DFT results

Q: What does r2SCAN ΔSCF give for an O atom (of a hydroxyl; neighbours In at 2.06 Å (which has 5 O), In at 2.10 Å (6 O); H at 0.988 Å; 0.99 Å from the defect) at interstitial H (charge +1; as a hydroxyl; nearest metals In at 2.6 Å, In at 2.6 Å, Ga at 2.8 Å, Zn at 3.1 Å and In at 3.1 Å) in amorphous InGaZnO4 of low density (5.53 g/cm³) (remark: a learned potential made the glass; includes a lasting rearrangement of the glass; without the cell's charged background, about 0.2 eV higher per unit of positive charge)?
A: The core-level O 1s binding-energy shift (relative to its element's mean in the defect-free film) is 1.16 eV.